formula & case & functional & remark & result \\
\hline
low-density amorphous InGaZnO4 (4.75 g/cm³) & O atom (bonded to 2 In and 2 Ga; 3.16 Å from the defect) at interstitial H (charge -1; as H on metal; nearest metals Ga at 1.6 Å, In at 2.6 Å, Zn at 2.7 Å, In at 3.4 Å and Ga at 3.6 Å) & HSE06 on r²SCAN geometries & such values missed their lab check; a learned potential made the glass; usually not the lowest form at this charge; the sign means little, as η is near 1 & C_Q(¹⁷O) 3.75 MHz \\
amorphous In-Ga-Zn oxide (In:Ga:Zn = 4:2:3) & O atom (of a hydroxyl; neighbours Ga at 1.84 Å (which has 4 O), Zn at 1.93 Å (4 O); H at 1.039 Å; 1.04 Å from the defect) at interstitial H (charge -1; as a hydroxyl; nearest metals Ga at 2.2 Å, Zn at 2.2 Å, Ga at 2.5 Å, Zn at 2.6 Å and In at 3.1 Å) & r2SCAN & such values missed their lab check; a learned potential made the glass; metals trap two of the electrons, and in HSE06 such forms are almost never as stable as charge +1; includes a lasting rearrangement of the glass & C_Q(¹⁷O) 4.89 MHz; electric field gradient asymmetry parameter 0.51 \\
amorphous In2O3 & O atom (bonded to 4 In; 3.08 Å from the defect) at an O vacancy (charge 0; the missing O was bonded to 3 In; nearest metals In at 1.7 Å, In at 2.0 Å, In at 2.6 Å, In at 3.8 Å and In at 3.8 Å) & HSE06 on r²SCAN geometries & such values missed their lab check; a learned potential made the glass; it may ionize in a larger cell & C_Q(¹⁷O) -1.90 MHz \\
amorphous In-Ga-Zn oxide (In:Ga:Zn = 2:1:1) & O atom (bonded to 2 In and 2 Zn; 2.83 Å from the defect) at interstitial H (charge -1; as a hydroxyl; nearest metals Ga at 2.3 Å, Zn at 2.5 Å, In at 2.7 Å, In at 2.8 Å and Zn at 2.8 Å) & HSE06 on r²SCAN geometries & such values missed their lab check; a learned potential made the glass; it may ionize in a larger cell; metals trap two of the electrons, and in HSE06 such forms are almost never as stable as charge +1; includes a lasting rearrangement of the glass & C_Q(¹⁷O) -2.51 MHz \\
a-In-Ga-O (cation ratio In:Ga = 1:1) & O atom (bonded to 3 In and 1 Ga; 3.90 Å from the defect) at an O vacancy holding two H (charge 0; as two H on metals; the missing O was bonded to 1 In and 2 Ga; nearest metals Ga at 1.9 Å, Ga at 2.0 Å, In at 2.2 Å, In at 3.2 Å and Ga at 3.2 Å) & LAK on r²SCAN geometries & such values missed their lab check; a learned potential made the glass & C_Q(¹⁷O) -2.34 MHz \\